First-principles data

Cl-modified W(110) (14.2 Cl nm⁻² added to the bare surface), recoil ejection of Cl from the surface, outermost Cl coordinated to 1 W of the surface, one run after a 4.749 eV kick straight out along the normal, lateral cell area 0.85 nm², 0 K by r2SCAN molecular dynamics => magnetic moment within the Cl's atomic spheres (at 10.28 fs) 0.01 μB, magnetic moment within the Cl's atomic spheres (at 22.55 fs) 0.07 μB, magnetic moment within the Cl's atomic spheres (at 37.29 fs) 0.21 μB, magnetic moment within the Cl's atomic spheres (at 55.07 fs) 0.32 μB, magnetic moment within the Cl's atomic spheres (at 75.74 fs) 0.41 μB, magnetic moment within the Cl's atomic spheres (at 102.5 fs) 0.46 μB